DFT results

B2Cu2N3Y3 [I4/mmm] / r2SCAN / interband ε2 (0.5 eV) 22 / interband ε2 (0.75 eV) 7.6 / interband ε2 (1 eV) 4.4 / interband ε2 (1.25 eV) 3.7 / interband ε2 (1.5 eV) 3.1 / interband ε2 (2 eV) 3.3
CLa6OSn2 [Fm-3m] / r2SCAN / interband ε2 (3 eV) 12 / interband ε2 (5 eV) 8.7
Pd3AuAs8 [R-3] / r2SCAN / interband ε2 (0.5 eV) 17 / interband ε2 (0.75 eV) 22 / interband ε2 (1 eV) 23 / interband ε2 (1.25 eV) 32 / interband ε2 (1.5 eV) 28 / interband ε2 (2 eV) 33
Mg-Pd-Cu compound MgPd2Cu [Fm-3m] / r2SCAN / interband ε2 (0.5 eV) 15 / interband ε2 (0.75 eV) 32 / interband ε2 (1 eV) 31 / interband ε2 (1.25 eV) 28 / interband ε2 (1.5 eV) 29 / interband ε2 (2 eV) 14
Ca-Pd-Al compound CaPd2Al3 [Cmcm] / r2SCAN / interband ε2 (0.5 eV) 66 / interband ε2 (0.75 eV) 52 / interband ε2 (1 eV) 27 / interband ε2 (1.25 eV) 17 / interband ε2 (1.5 eV) 13 / interband ε2 (2 eV) 14
Ho3Rh3Ga8 [Immm] / r2SCAN / interband ε2 (3 eV) 18 / interband ε2 (5 eV) 9.0
Th-Pd compound ThPd [Pnma] / r2SCAN / interband ε2 (0.5 eV) 74 / interband ε2 (0.75 eV) 55 / interband ε2 (1 eV) 49 / interband ε2 (1.25 eV) 45 / interband ε2 (1.5 eV) 31 / interband ε2 (2 eV) 17
rhodium zinc germanide Rh5Zn4Ge [P4/mmm] / r2SCAN / interband ε2 (0.5 eV) 65 / interband ε2 (0.75 eV) 36 / interband ε2 (1 eV) 20 / interband ε2 (1.25 eV) 16 / interband ε2 (1.5 eV) 17 / interband ε2 (2 eV) 16
Sr-Sc-Hf-Pt compound SrScHfPt2 [I-4m2] / r2SCAN / interband ε2 (3 eV) 6.9 / interband ε2 (5 eV) 7.4
ZrNbCu2Sn4 [P4mm] / r2SCAN / interband ε2 (0.5 eV) 41 / interband ε2 (0.75 eV) 34 / interband ε2 (1 eV) 29 / interband ε2 (1.25 eV) 28 / interband ε2 (1.5 eV) 31 / interband ε2 (2 eV) 27
Ba2GePd6Sb [C2/m] / r2SCAN / interband ε2 (3 eV) 9.3 / interband ε2 (5 eV) 4.5
Sc-Zr-Ti compound ScZr4Ti [C2/c] / r2SCAN / interband ε2 (0.5 eV) 81 / interband ε2 (0.75 eV) 63 / interband ε2 (1 eV) 44 / interband ε2 (1.25 eV) 40 / interband ε2 (1.5 eV) 32 / interband ε2 (2 eV) 26